Computed values

At the PBEsol level, SrZrO2Te (P4mm, #99) shows an isotropic shear modulus μ (Hill approximation) of 33.21 GPa, a Young's modulus (Voigt–Reuss–Hill average) of 88.53 GPa, a c11 of 178.7 GPa, a c12 of 52.36 GPa and a c13 of 66.18 GPa. At the PBEsol level, Mg2PbS3 (P-3m1) (+2% biaxial strain in the (0001) plane) shows a lowest optical-branch frequency at the BZ center (negative for an imaginary mode) of 70.21 1/cm, a directionally averaged lattice thermal conductivity κ_L at room temperature of 2.003 W/(m K), a basal-plane (⊥ c) lattice thermal conductivity at room temperature of 2.084 W/(m K), a phonon thermal conductivity along the c-axis at room temperature of 1.840 W/(m K) and a direction-averaged lattice contribution to the thermal conductivity at room temperature with every element isotopically pure of 2.014 W/(m K). At the LDA level, SnSi2 (I-4m2, #119) (in the unit cell of GeSi2) shows a DOS near E_F (about ±0.2 eV) of 0.043 states/eV per atom. According to r²SCAN, TiTa2W3N6 (P3m1, #156) has a DOS near E_F (about ±0.4 eV) of 0.357 states/eV per atom.